Task: estimate the r2SCAN meta-GGA result for the (100) face of niobium monoxide (NbO) [Pm$\bar{3}$m, No. 221] (terminated by NbO$_2$ over Nb$_2$O and, on the other side, terminated by Nb$_2$O over NbO$_2$).
Answer: mean surface energy 1.67 J/m² and mean tensile surface stress averaged over directions 3.6 N/m

Task: estimate the r2SCAN meta-GGA result for the (100) surface of SrCu(OH)4·H2O [P2/c] (ending in H over O and H and, on the other side, ending in H over H and O).
Answer: mean surface energy 0.28 J/m², filled surface states above valence top 0.13 eV and mean tensile surface stress averaged over directions 0.2 N/m

Q: What does r2SCAN meta-GGA give for the (103) surface of YZrAs [I4/mmm] (ending in Zr over As and, on the other side, ending in As over Y)?
A: The mean surface energy is 1.46 J/m² and the mean tensile surface stress averaged over directions is 1.5 N/m.

Task: estimate the r2SCAN meta-GGA result for the (100) face of Ba-Ca-Mg compound Ba$_4$CaMg [P4/mmm, No. 123] (terminated by 2 Ba (out of Ba$_2$Ca) over Ba$_2$Mg and, on the other side, terminated by Ca (out of Ba$_2$Ca) over Ba$_2$Mg).
Answer: mean surface energy 0.43 J/m² and mean tensile surface stress averaged over directions 0.3 N/m